Computed values

AlBeBa$_2$O$_3$N [No. 12] | r²SCAN+rVV10 | net magnetic moment: 0.00 μB per atom
Ga(OH)F2 [Pnma] | r²SCAN | net magnetic moment: 0.00 μB per atom
Zn2NiO4 [P4122] | derived from HSE06, and from the study of doping limits (r²SCAN, against HSE06's band edges) | span between the two doping limits: 0.89 eV
BaMgHfSe4 [Pnma], (001) surface | r²SCAN | surface energy: 0.45 J/m²